At the r2SCAN+SOC level, sulfur dichloride [P2$_{1}$2$_{1}$2$_{1}$] shows a VB spin splitting of 0.00 meV and a conduction-band spin splitting of 0.00 meV.

According to r2SCAN+SOC, C$_{5}$H$_{8}$ClNO$_{3}$ [P2$_{1}$2$_{1}$2$_{1}$] has a VB spin splitting of 0.00 meV and a conduction-band spin splitting of 0.00 meV.

According to r2SCAN+SOC, Sr6SbP3 [P21/m] has a VB spin splitting of 0.00 meV, a spin-splitting coefficient α$_{VB}$ of 0.00 eV Å, a conduction-band spin splitting of 0.00 meV and a spin-splitting parameter α of the conduction band of 0.00 eV Å.

At the r2SCAN+SOC level, Pb2CdO2I2 [C2/m] shows a VB spin splitting of 0.00 meV, a spin-splitting coefficient α$_{VB}$ of 0.00 eV Å, a conduction-band spin splitting of 0.00 meV and a spin-splitting parameter α of the conduction band of 0.00 eV Å.